{"compound": "Zr2PtSi2", "space_group": "Immm", "method": "rMS-RPBEl", "density of states within about 0.4 eV of the Fermi energy [states/eV per atom]": 0.525}
{"compound": "Zr4AlN3", "space_group": "P6_3/mmc", "method": "DFT-r2SCAN", "density of states within about 0.4 eV of the Fermi energy [states/eV per atom]": 0.259}
{"compound": "Ca4PtAu", "space_group": "C2/c", "method": "WC", "density of states within about 0.4 eV of the Fermi energy [states/eV per atom]": 0.584}
{"compound": "C15 TaV2", "space_group": "Fd-3m", "system": "In substituting for Ta, 1 in 8", "method": "optB88-vdW", "density of states within about 0.4 eV of the Fermi energy [states/eV per atom]": 1.089}
{"compound": "SrCa3Pt", "space_group": "Pm-3m", "system": "neutral Sr monovacancy (V(Sr)), 40-atom cell", "method": "HSE12", "density of states within about 0.4 eV of the Fermi energy [states/eV per atom]": 0.533}
{"compound": "La2Ru2GeSi", "space_group": "P4mm", "method": "optB88-vdW", "density of states within about 0.4 eV of the Fermi energy [states/eV per atom]": 0.683}
{"compound": "BaIrGa6", "space_group": "P4/mmm", "system": "La substitutional on Ba (La(Ba)), 1 in 4", "method": "DFT-HSE06", "density of states within about 0.4 eV of the Fermi energy [states/eV per atom]": 0.302}
{"compound": "LaTa2N4", "space_group": "Cmcm", "system": "Hf substitutional on La (Hf(La)), 1 in 6", "method": "DFT-PBEsol", "density of states within about 0.4 eV of the Fermi energy [states/eV per atom]": 0.186}
{"compound": "Sr2AgGa4Ge3", "space_group": "C222", "system": "As substitutional on Ge (As(Ge)) (4-fold site), 1 in 9", "method": "DFT-PBEsol", "density of states within about 0.4 eV of the Fermi energy [states/eV per atom]": 0.323}
{"compound": "ZrPdSb", "space_group": "Pnma", "method": "DFT-HSE06", "density of states within about 0.4 eV of the Fermi energy [states/eV per atom]": 0.362}
{"compound": "VSnS4", "space_group": "P21/c", "system": "neutral S vacancy (next to 1 S and 1 V), 24-atom cell", "method": "BLYP", "density of states within about 0.4 eV of the Fermi energy [states/eV per atom]": 0.440, "spin polarisation in the vicinity of the Fermi level [%]": 52.74, "net spin magnetisation per cell [μB]": 4.293, "largest local magnetic moment (spin contribution) [μB]": 1.362}
{"compound": "VPd5As", "space_group": "P4/mmm", "method": "DFT-HSE06", "density of states within about 0.4 eV of the Fermi energy [states/eV per atom]": 0.251, "spin polarisation in the vicinity of the Fermi level [%]": 34.32, "largest local magnetic moment (spin contribution) [μB]": 2.022}
{"compound": "TiCu4", "space_group": "Pnma", "system": "(100) surface, 6.7 Å film", "method": "DFT-HSE06", "density of states within about 0.4 eV of the Fermi energy [states/eV per atom]": 0.440}
{"compound": "Mn2Fe3Ni3", "space_group": "P4mm", "system": "neutral Mn monovacancy (V(Mn)) (next to 4 Fe and 8 Ni), 32-atom cell", "method": "r2SCAN+rVV10", "density of states within about 0.4 eV of the Fermi energy [states/eV per atom]": 0.717, "spin polarisation in the vicinity of the Fermi level [%]": -54.26, "net spin magnetisation per cell [μB]": 67.51, "largest local magnetic moment (spin contribution) [μB]": 3.659}
{"compound": "Sc3Pd2NiSn3", "space_group": "P31m", "system": "Sb substitutional on Sn (Sb(Sn)), 1 in 9", "method": "OFR2", "density of states within about 0.4 eV of the Fermi energy [states/eV per atom]": 0.395}
{"compound": "Mg3Ag4Al", "space_group": "R-3m", "system": "neutral Ag monovacancy (V(Ag)) (next to 6 Ag, 1 Al and 7 Mg), 32-atom cell", "method": "DFT-HSE06", "density of states within about 0.4 eV of the Fermi energy [states/eV per atom]": 0.245}